DFT results

HSE06 run on HfO2 [Pca21], Sc on Hf's site next to a vacancy of O, in its lowest form at each charge (remark: not checked against measurements) finished: lowest principal elastic dipole moment at charge -1 and E_F = E_v (positive sign: defect expands the lattice) = -4.3 eV, P_2 (principal elastic dipole components ordered P_1 ≤ P_2 ≤ P_3, positive = expansive), q = -1, E_F = E_VBM = -3.1 eV, largest principal value of the elastic dipole tensor in charge state -1 with the Fermi level at the VBM (positive for lattice expansion) = 1.5 eV
DD-r²SCAN run on θ-alumina [C2/m], Hf dopant on an Al site paired with a Si dopant on an Al site (Hf(Al)–Si(Al)), lowest-energy configuration for each charge state (remark: the supercell may bias an open shell's anisotropy; not checked against measurements) finished: lowest principal elastic dipole moment at charge -1 and E_F = E_v (positive sign: defect expands the lattice) = 11.6 eV, P_2 (principal elastic dipole components ordered P_1 ≤ P_2 ≤ P_3, positive = expansive), q = -1, E_F = E_VBM = 17.5 eV, largest principal value of the elastic dipole tensor in charge state -1 with the Fermi level at the VBM (positive for lattice expansion) = 30.6 eV